Crystal; Symmetry; measured; Method; Remark; Formation energy [eV/atom]
cobalt hafnium zirconium silicide Co4HfZrSi4; Cmmm; -; DFT-PBE; -; -0.8
Ru3Rh intermetallic; Pm-3m; -; DFT-PBE; -; 0.1
Ba3NBi; P63/mmc; -; AM05; doubtful: it includes the strain energy of another functional's geometry; -1.0
Si4GeCSn2; Cm; -; MS2; doubtful: it includes the strain energy of another functional's geometry; 0.3
Fe4Te3S5; R3; -; DFT (LDA); doubtful: it includes the strain energy of another functional's geometry; -0.5
zirconium vanadium carbide Zr2VC3; Immm; -; DFT-PBEsol; -; -0.7
tungsten molybdenum selenide WMoSe4; Pmma; -; rev-vdW-DF2; doubtful: it includes the strain energy of another functional's geometry; -0.6
disilicon carbide (Si2C); Pm; -; MS2; doubtful: it includes the strain energy of another functional's geometry; 0.5
PbCdSSe; R3m; -; DFT-r2SCAN; doubtful: it includes the strain energy of another functional's geometry; -0.6
CoGe2; P-3m1; -; AM05; doubtful: it includes the strain energy of another functional's geometry; 0.0
LiMgF3; Cmcm; -; PBEsol+D3(BJ); doubtful: it includes the strain energy of another functional's geometry; -3.3
Na8SeS3; Pm-3m; -; DFT-r2SCAN; doubtful: it includes the strain energy of another functional's geometry; -1.3
lithium tantalate (LiTaO3); C2/m; LiTaO3 (hexagonal, R3c): formation enthalpy -1419.2 kJ/mol (298 K); LAK; doubtful: it includes the strain energy of another functional's geometry; -3.0
Au2PbPSb; Amm2; -; PET-OMAD-S (machine-learned potential); -; 0.1
MgCdSn2O6; Cm; -; LAK; doubtful: it includes the strain energy of another functional's geometry; -2.0
niobium diarsenide (NbAs2); C2/m; -; MS2; doubtful: it includes the strain energy of another functional's geometry; -0.6
lanthanum yttrium oxide (LaYO3); P21/m; -; DFT-PBEsol; doubtful: it includes the strain energy of another functional's geometry; -3.5
SiCO4; C2221; -; DFT-PBEsol; -; -1.9
VTaO4; I41md; -; SCAN; doubtful: it includes the strain energy of another functional's geometry; -3.0
calcium cadmium germanide CaCd3Ge; P4/nmm; -; revPBE+D3(BJ); doubtful: it includes the strain energy of another functional's geometry; -0.2
Zn2SiGeP4; I-4; -; PET-OMat-S (machine-learned potential); -; -0.3
CsKZnS2O6; R3m; -; DFT-PBEsol; -; -1.6
Pb2SnGeCl8; Pm; -; PET-OMat-S (machine-learned potential); -; -1.2
zirconium vanadium nitride Zr2VN3; P-3m1; -; DFT-r2SCAN; doubtful: it includes the strain energy of another functional's geometry; -1.7